binary-encounter-Bethe (BEB) theory on G0W0 levels//ωB97X-D3(BJ) run on gaseous BH(NMe2)2, name: bis(dimethylamino)borane (remark: not checked against measurements) finished: total electron-impact ionization cross section at 70 eV = 19.4 Å², total electron-impact ionization cross section at 100 eV = 18.8 Å², total electron-impact ionization cross section at 200 eV = 14.9 Å², total electron-impact ionization cross section at 500 eV = 8.70 Å², total electron-impact ionization cross section at 1000 eV = 5.26 Å²
r2SCAN run on rhombohedral LaAlO3 (space group No. 167), La vacancy next to N replacing O, charge +1, C1 symmetry, local vibrational mode: the highest of 2 found about its light atoms (remark: its lab check passed, but had no case like this) finished: isotope shift of the harmonic wavenumber (¹⁵N in place of ¹⁴N at the defect's N) = -20.8 cm-1
PBEsol run on F transport along the symmetric Σ13 (510)[001] tilt grain boundary in bcc Mo (remark: the same calculation in r2SCAN missed its lab check) finished: energy of the substitutional F above the most stable state of F there = 0.09 eV, energy of the interstitial F above the most stable state of F there = 0.00 eV
RPBE//r2SCAN+rVV10 run on bare α-Al2O3(0001), reaction AlCl3(CH3CN)2* + 3 H* (on O) → Al vacancy holding 3 H + AlCl3(CH3CN)2(g) at a top Al atom (originally bonded to 3 O), 1.37 nm² cell (remark: not checked against measurements; a state may be metastable; crowded by its periodic images) finished: desorption energy of the etch product = 1.14 eV
ωB97M-V/SMD//B3LYP-D4 run on aqueous cleavage of the Si-O bond of Si(OH)3-OB(OH)3⁻ (a cluster model of borosilicate glass) by F⁻ with NH4⁺, associative mechanism, 3 additional explicit waters, preformed etchant complex at 1 mol/L (remark: this method missed its lab check) finished: gas-phase electronic part of the Gibbs energy barrier at 25 °C = -82.9 kJ/mol, continuum solvation part of the Gibbs energy barrier at 25 °C = 45.0 kJ/mol, zero-point part of the Gibbs energy barrier at 25 °C = 18.7 kJ/mol, thermal enthalpy part of the Gibbs energy barrier at 25 °C = -6.2 kJ/mol, entropic (-TΔS) part of the Gibbs energy barrier at 25 °C = 69.4 kJ/mol
r2SCAN ΔSCF on r2SCAN+rVV10 geometries run on bare θ-TaN(0001), ending in Ta, surface Ta atom (bonded to H and 3 N, and to O of the adsorbate; level with the adsorbate-free surface's top heavy atom) beside reacted hexafluoroacetylacetone (enol) (split into C5HF6O2 (on Ta) and H (on Ta)), θ = 1.12 nm⁻² (remark: its lab check passed, but had no case like this; the surface is metastable, as it has a lower form; other products may be lower) finished: core-level Ta 4f7/2 binding-energy shift (relative to the substrate's own line) = -0.39 eV, initial-state part of the Ta 4f7/2 shift (relative to the substrate's own line) = 0.04 eV, final-state (screening) part of the Ta 4f7/2 shift (relative to the substrate's own line) = -0.43 eV
HSE06 on r2SCAN geometries (VASP) run on AlN (space group F-43m), Ti on Al's site at the intrinsic stacking fault on (111), charge +1, relative to its site in the bulk on the polar fault's lower-energy side (remark: not checked against measurements; uncertain by about 0.02 eV from the potential step across the fault) finished: site energy (0.3 Å from the fault's middle towards the cation face, in hexagonal stacking) = 0.231 eV, site energy (2.2 Å from the fault's middle towards the anion face, in hexagonal stacking) = 0.456 eV, site energy (2.8 Å from the fault's middle towards the cation face, in cubic stacking) = 0.018 eV
HSE06 ΔSCF on r2SCAN+rVV10 geometries run on Ge(100)-2×1 surface saturated with H–Ge–Ge–OH dimers, all oriented the same way within a row, surface Ge atom (bonded to 3 Ge, and to Si of the adsorbate; 1.6 Å below the adsorbate-free surface's top heavy atom) beside reacted Si2H6 (split into H3OSi (with OH from the slab, on Ge) and H4Si (with no bond to the surface)), θ = 0.78 nm⁻² (remark: its lab check passed, but had no case like this; a 3p hole stands in for the 3d one; other products may be lower) finished: core-level Ge 3d5/2 binding energy (from the vacuum level of the adsorbate-free surface, calibrated to one measured line) = 33.90 eV, core-level Ge 3d5/2 binding-energy shift (relative to the substrate's own line) = -0.05 eV
binary-encounter-Bethe (BEB) theory on G0W0 levels//ωB97X-D3(BJ) run on gaseous B(SMe)3, name: tris(methanethiolato)borane (remark: not checked against measurements) finished: electron energy at the peak of the ionization cross section = 64 eV
r2SCAN+rVV10//rev-vdW-DF2 run on the reaction CH2C(C)CH2* → CH2C(C)CH* + H* on Al-terminated D023-ZrAl3(110) (remark: not checked against measurements) finished: reaction energy (each species adsorbed separately) = 0.11 eV
r2SCAN with HSE06 band edges run on InAl3P4 (space group P-43m), Fe on Al's site, an ordered alloy, with the pure elements as reservoirs (remark: not checked against measurements) finished: formation energy with Fermi level in mid gap = 2.08 eV, most stable charge with Fermi level in mid gap = 0.00 e
PBEsol run on cubic Cu (space group No. 225), solute element Pd at the (111)-oriented free surface, substitutional Pd on an edge Cu site of the {100}-microfaceted (A) step of unreconstructed (557), terrace width 12.4 Å, Pd spacing 7.6 Å along the step (remark: converged only to about 0.04 eV) finished: change in the work function from the clean surface's = 0.06 eV
r2SCAN on HSE06 geometries run on cubic Y2O3, Y vacancy next to N replacing O, charge -1, spin 1/2, on the Y site with 6 O at a mean 2.28 Å, about C1 symmetry, nucleus: Y with 6 O at 2.22 to 2.37 Å, 3.31 Å from the atom with the most spin (remark: this charge is never the stable one) finished: net spin on the atom (in its Voronoi cell) = 0.004 electrons
r2SCAN run on Ti substituting for Ni at the coincidence interface of NiAl(110) with bcc Ta(110), substituting on the most open Ni site, one solute atom per 0.70 nm², matched at 2:3 surface cells, rotated by 0°, Ta strained by 0.1% and 0.1% (remark: not checked against measurements; an idealized interface, with no sites tried inside the Ta) finished: segregation energy from a substitutional site in bulk NiAl (negative if bound) = -0.89 eV
ωB97M-V/SMD//B3LYP-D4 with no outer waters run on [Ru(C5H7O2)(OH)(H2O)3] in aqueous solution, octahedral, singlet, ligand bound by 2 carbonyl O; ligand, in any protonation state: acetylacetonate finished: intrinsic atomic orbital charge on Ru = 0.87 e, intrinsic atomic orbital charge on the acetylacetonate ligand = -0.57 e, intrinsic atomic orbital charge on the hydroxide ligand = -0.69 e, mean intrinsic atomic orbital charge per water ligand = 0.13 e, intrinsic atomic orbital charge on the most positive H = 0.429 e
HISS run on HfZrO4 (space group No. 7), Hf vacancy, N↑ − N↓ equivalent to 1 μB at q = -1 and 0 μB at q = -2 (remark: the host also self-traps holes; such barriers missed their lab check, and real ones can be far lower) finished: Marcus capture barrier (hole capture at charge -2) = 0.09 eV
r2SCAN+rVV10 run on short-circuited VN(111)/wz-GaN(0001)/VN(111) heterostructure with each electrode terminated by its V plane, 8 cation planes thick, rock-salt VN strained to fit the film, single domain, at the interface that the polarization points away from (remark: not checked against measurements; an interface reacted) finished: distance from the film's outermost cations to the electrode's first plane = 2.32 Å, buckling of the electrode's first plane = 0.18 Å, Bader charge of the nearer half of the electrode = 9.26 e/nm², mean Bader charge of the film's outermost N = -1.57 e, greatest height of the film's N beyond its outermost cations = 1.16 Å
TASK on r2SCAN geometries run on Si-doped GaAlAs2 (P-4m2, 3.12% of As sites substituted, 6.8×10²⁰ cm⁻³), ordered alloy phase, periodic dopants in the neutral charge state, undoped r2SCAN lattice vectors, spin-orbit effects omitted (remark: not checked against measurements) finished: energy of the conduction valley at Γ relative to the band edge (undoped host) = 0.160 eV, change on doping in the energy of the conduction valley at Γ relative to the band edge = 0.012 eV, energy of the conduction valley at 0.94 of the way from Γ to M relative to the band edge (undoped host) = 0.352 eV, change on doping in the energy of the conduction valley at 0.94 of the way from Γ to M relative to the band edge = -0.024 eV
ωB97M-V//r2SCAN+rVV10 run on OH/H2O-terminated GaN(0001) (3:1 ratio, one ligand on every top Ga), etch step *Ga + *OH + HCl(g) + H2O(g) → *Ga-Cl + H2O(g) + H2O(g) (HCl turning OH into H2O, with H2O as the proton's relay), 1.05 nm^2 surface supercell (remark: not checked against measurements; a barrierless path may exist; a higher saddle may lie on the way; the polar slab has an unscreened field; the saddle may be that of another motion; the surface is metastable, as it has a lower form) finished: overall barrier (largest rise from any state to a later one, desorption included) = 0.71 eV
r2SCAN+rVV10 run on clean GeO2(110) (rutile), reaction Ge(HCOO)2* + HCOOH(g) → Ge(HCOO)3* + H* (on O) at a top Ge atom (originally bonded to 5 O), 1.43 nm^2 surface supercell (remark: not checked against measurements; a state may be metastable; sensitive to the slab's thickness) finished: reaction energy of the ligand's uptake = -1.05 eV
harmonic transition-state theory on r2SCAN+rVV10//rev-vdW-DF2 run on Si2Cl6* → SiCl2SiCl3* + Cl* step on Ni-terminated δ-Ni2Si (100) (indexed with b < a < c) bearing a precoverage of 22.9 Ni per square nanometre, cell cross-section 1.05 nm^2 (remark: the same calculation in rev-vdW-DF2 missed its lab check on clean surfaces' barriers; may include the slab's own magnetism; the saddle is mainly another motion than the bond's breaking; may be too fast, as any rise to the separated fragments isn't counted) finished: log10 of the forward rate constant in s⁻¹ (200 °C) = 11.6, log10 of the forward rate constant in s⁻¹ (300 °C) = 11.7, log10 of the forward rate constant in s⁻¹ (400 °C) = 11.8, log10 of the reaction probability per collision from the gas (300 °C) = 0.0
r2SCAN+rVV10 run on clean InN(10-10), neutral Sb atom on N's site, 1.61 nm² cell finished: Bader charge of the Sb atom (in the top atomic layer) = -0.46 e, Bader charge of the Sb atom (in the second atomic layer) = -0.50 e, Bader charge of the Sb atom (in the fourth atomic layer) = -0.74 e, Bader charge of the Sb atom (in the sixth atomic layer) = -0.75 e
B2GP-PLYP-D3(BJ)//ωB97X-D3(BJ) run on the gas-phase dissociative electron attachment e⁻ + Nb(O)Et3 → Nb(O)Et2 + C2H5⁻ (remark: not checked against measurements) finished: thermochemical threshold energy at 0 K = 3.08 eV
transition-state theory on r2SCAN+rVV10 run on amorphous ZrO2, reaction Zr-O + H2S → Zr-SH + H-O of one molecule with one Zr-O bond, at one 2.23 Å bond picked for a low transition state, with the attacked Zr bonded to 6 O, and the leaving O to 4 Zr at angles of 96°, 100° and 121° to the bond (remark: not checked against measurements; a learned potential made the glass; other bonds change too; may be several orders of magnitude too high; the search is unsure in glasses with a metal; includes the molecule's move from another atom, where it may react more easily; the attacked bond doesn't fully break; no tunnelling or back reaction) finished: log10 of the rate constant in s⁻¹ (once the molecule is beside the bond, 25 °C) = 11.3
PBE0-D3(BJ)/SMD//B3LYP-D4 run on Si–N bond cleavage by aqueous H2F3⁻ in the silicon nitride cluster model SiH(OH)2-NHSiH3, explicit solvation by 3 further H2O, 1 mol dm⁻³ etchant, by an associative mechanism (remark: this method missed its lab check) finished: Gibbs energy of the reactant complex relative to the separated reactants (25 °C) = 13.7 kJ/mol, Gibbs energy of the first transition state relative to the separated reactants (Si-F forms and H transfer, 25 °C) = 47.7 kJ/mol, Gibbs energy of the intermediate relative to the separated reactants (adduct, 25 °C) = -4.4 kJ/mol, Gibbs energy of the product complex relative to the separated reactants (25 °C) = -39.2 kJ/mol
ωB97M-V/SMD//B3LYP-D4 run on hydrolytic Si–O bond scission by water alone in aqueous Si(OH)3-OTi(OH)3 (a molecular model of titanium silicate), +3 explicit H2O, pure H2O, associative (remark: this method missed its lab check; the change with temperature is unreliable; the metal has fewer neighbors than in many solids, so may react far more easily than its film; the metal may hold too few waters; forms with a further bridge, which can be much lower, were left out) finished: Gibbs energy barrier at 80 °C (largest rise from the reactants or any minimum reached first) = 65.3 kJ/mol, log10 of the Eyring rate per bond in s⁻¹ (80 °C, in pure water) = 3.2, Gibbs energy barrier at 160 °C (largest rise from the reactants or any minimum reached first) = 81.1 kJ/mol, log10 of the Eyring rate per bond in s⁻¹ (160 °C, in pure water) = 3.2
LC-ωPBE-D3(BJ)/SMD//B3LYP-D4 with no outer waters run on aqueous conversion of [Ru(HO2)2(H2O)4]²⁺ (octahedral, triplet, ligand bound by 2 O, protonated at O ×2) to [Ru(HO2)2(H2O)4]²⁺ (octahedral, singlet, ligand bound by 2 O, protonated at O ×2), ligand, in any protonation state: peroxide (remark: not checked against measurements; a ligand is largely a radical, so the oxidation state is only formal) finished: standard Gibbs energy change at 25 °C = -5.8 kJ/mol
r2SCAN run on amorphous Ga-Zn oxide (Ga:Zn = 1:5), 13 O atoms (those within 4 Å of the defect) at an O vacancy holding two H (charge 0; as two H on metals; the missing O was bonded to 2 Ga and 1 Zn; nearest metals Ga at 1.8 Å, Zn at 2.0 Å, Ga at 2.8 Å, Zn at 3.2 Å and Zn at 3.3 Å) (remark: not checked against measurements; a learned potential made the glass; includes a lasting rearrangement of the glass) finished: mean initial-state O 1s binding-energy shift (relative to the same atoms without the defect) = 0.10 eV
HSE06 on r2SCAN geometries run on a-In–Ga–Zn–O with cation ratio In:Ga:Zn = 2:1:3, O atom (bonded to 4 Zn; 3.03 Å from the defect) at interstitial H (charge +1; as a hydroxyl; nearest metals Ga at 2.4 Å, In at 2.5 Å, Zn at 2.6 Å, Zn at 2.7 Å and In at 3.2 Å) (remark: such values missed their lab check; a learned potential made the glass; includes a lasting rearrangement of the glass) finished: quadrupole coupling C_Q of ¹⁷O = 1.76 MHz
r2SCAN-D4//ωB97X-D3(BJ) run on gaseous MgCp(SiH3), name: (cyclopentadienyl)(silyl)magnesium (remark: not checked against measurements) finished: vertical ionization energy = 8.49 eV, adiabatic ionization energy = 8.01 eV, adiabatic electron affinity = 0.28 eV, anion vertical detachment energy = 0.85 eV
ωB97M-V/SMD//B3LYP-D4 run on F⁻-induced Si–Si bond scission in the silicon model cluster Si(SiH3)F2–SiH3 in water, explicit solvation by 2 further H2O, 1 mol dm⁻³ etchant, by an associative mechanism (remark: this method missed its lab check; the change with temperature is unreliable) finished: Gibbs energy barrier at 80 °C (largest rise from the reactants or any minimum reached first) = 58.4 kJ/mol, log10 of the Eyring rate per bond in s⁻¹ (80 °C, 1 mol/L of etchant) = 4.2
HSE06 run on monoclinic Al7BN8 (space group No. 8), Be replacing Al, ordered compound, not a random alloy, Wyckoff site 4b, 4 × N at d_avg = 1.90 Å finished: distance from the Be atom to its nearest neighbour, N (charge +2) = 1.63 Å, displacement of the Be atom from the lattice site (charge +2) = 0.23 Å, distance from the Be atom to its nearest neighbour, N (charge +1) = 1.68 Å, displacement of the Be atom from the lattice site (charge +1) = 0.12 Å, distance from the Be atom to its nearest neighbour, N (charge -1) = 1.74 Å, displacement of the Be atom from the lattice site (charge -1) = 0.08 Å